Calculated properties

[hybrid DFT (HSE06)] YInTe₂ [R3m, rhombohedral]: calculated least direct gap = 1.69 eV